amorphous HfO2 with 6.7 F per nm², reaction MoCl5 → MoCl4* + Cl* at a full inhibitor layer of butanethiol (bound by BuSH + F* → C4H9S* + HF; 4.2 per nm²), less one molecule per cell,, 1.19 nm² cell, gas at 10 Pa; transition-state theory on r²SCAN+rVV10 (remark: not checked against measurements; one patch of a glass that a learned potential made; the slab has a lower form; with estimated vibrations); log10 of the prefactor of the reaction from the adsorbed state in s⁻¹ at 400 °C 13.2; lg(k/s⁻¹) for the reaction starting from the adsorbed state, 400 °C 3.6
bare Cu(111), HfCl4 adsorbed on a full inhibitor layer of benzoic acid (bound by PhCOOH → C7H5O2* + ½ H2; 5.4 per nm²), 1.48 nm² cell; optB88-vdW//r²SCAN+rVV10 (remark: not checked against measurements); adsorption energy for molecular (undissociated) adsorption, negative if favorable -0.50 eV
clean Co(0001) surface, bis(ethylcyclopentadienyl)ruthenium adsorbed on a full inhibitor layer of butylphosphonic acid (bound by BuPO3H2 → PC4H10O3* + ½ H2; 5.4 per nm²), less one molecule per cell,, slab cell with a surface area of 1.47 nm²; transition-state theory on optB88-vdW//r²SCAN+rVV10 (remark: not checked against measurements; with estimated vibrations); 150 °C rate constant for desorption as the intact molecule, as log10(k/s⁻¹) 8.0; 250 °C rate constant for desorption as the intact molecule, as log10(k/s⁻¹) 9.9; 350 °C rate constant for desorption as the intact molecule, as log10(k/s⁻¹) 11.3
clean W(110) surface, reaction C8H20NSi* + H2O → SiMe2(nBu)(NMe2) + OH* at a full inhibitor layer of butyl(dimethylamino)dimethylsilane (bound by SiMe2(nBu)(NMe2) → SiC8H20N* + ½ H2; 2.0 per nm²), 10 Pa gas pressure, 1.48 nm² cell; transition-state theory on rev-vdW-DF2//r²SCAN+rVV10 (remark: r2SCAN+rVV10 missed its lab check on layers' densities and losses); −kB d ln k_des/d(1/T) of the gaseous product at 250 °C 0.93 eV; common logarithm of k_des in s⁻¹ for the volatile product at 250 °C 9.8